Formula & Space group & Theory & Result \\
\hline
tetragonal Hg$_{3}$Zn$_{2}$Te$_{5}$ & I$\bar{4}$m2 & SevenNet-l3i5 (machine-learned potential) & elastic constant C$_{44}$ 20.84 GPa; Poisson's ratio from the Hill-averaged bulk and shear moduli 0.328; longitudinal wave velocity of the polycrystalline aggregate 2.891 km s⁻¹; shear sound speed (polycrystalline) 1.461 km s⁻¹; Debye temperature Θ$_{D}$ from the average sound velocity 150.9 K \\
tetragonal Ag$_{2}$SrSe$_{2}$ & I4/mmm & HSE12s & calculated VBM–CBM gap 1.30 eV \\